## Fe3SeO6 (R3, rhombohedral)
PBEsol results
E_form: -0.97 eV/atom

## HfSn2SiO8 (Cmmm, orthorhombic)
revTPSS results
V/N: 11.3 Å³/atom

## Mo3Al8 (C2/m), -3% uniaxial strain along [010]
PBEsol results
electronic density of states near the Fermi level (within about 0.4 eV): 0.241 states/eV per atom
E_strain: 8.552 meV/atom
uniaxial stress (+ tensile, − compressive): -6.091 GPa

## KAu3S2 (C2/m, monoclinic), -1.5% isotropic strain within the (001) plane
PBE+D3 results
computed band gap: 1.22 eV

## AgCrZrTe4 (P2/m, monoclinic)
HSEsol results
maximum atom-resolved spin moment: 3.435 μB

## VHfSSe3 (P3m1, trigonal), +2% [11-20] uniaxial strain
r²SCAN+rVV10 results
net spin moment: 0.18 μB per atom

## K2AgGaH6 (Fm-3m, cubic), at 6 gigapascals
PBEsol results
length of lattice vector a: 7.512 Å
volumetric mass density: 4.103 g/cm³
average nearest-neighbor distance: 2.004 Å
minimum first-shell distance around H: 1.829 Å
distance from hydrogen to the furthest atom in its first coordination sphere: 1.927 Å
volume change: -8.956 %

## LiNbO3-type TiFeO3, at the lattice parameters of ScFeO3
r²SCAN+rVV10 results
maximum atom-resolved spin moment: 3.734 μB
experiment: unstrained TiFeO3 (R-3): ordered moment 4 μB (for Fe, approximate, neutron diffraction)

## BaAl2NbO6 (R32, rhombohedral)
PBEsol results
E_form: -2.61 eV/atom

## CoCuAl2 (P4/mmm, tetragonal)
PBEsol results
compression modulus: 159 GPa

## MoSSe (P-6m2, hexagonal), +3% isotropic strain within the (0001) plane
PBE+D3(BJ) results
(0001) out-of-plane strain: -1.053 %

## Cs2CdSeSO6 (R3m, rhombohedral), at 4.5 gigapascals
GW (G0W0@PBE) results
computed band gap: 5.75 eV

## Bi3Te2Se (P3m1, trigonal), -2.4% isotropic strain within the (0001) plane
PET-MAD-S 1.6+D3(BJ) (machine-learned potential) results
E_strain: 6.285 meV/atom
average of the two in-plane principal stresses (tension taken as positive): -1.295 GPa

## MnFeNi6 (P4/mmm, tetragonal), +1.2% isotropic strain within the (110) plane
PBEsol results
net spin moment: 1.20 μB per atom

## BAl2PAs2 (Imm2, orthorhombic)
PBE results
reciprocal of the direction-averaged inverse hole effective mass: 0.254 m_0
VRH shear modulus G: 54.49 GPa
E_Hill: 134.8 GPa
isotropic Poisson ratio (VRH): 0.237
theoretical Vickers hardness (Hv, empirical model): 8.228 GPa

## B2 W0.5Mo0.5 (Pm-3m, cubic)
PW91 results
remark: doubtful
mean Fermi speed: 5.802 10⁵ m/s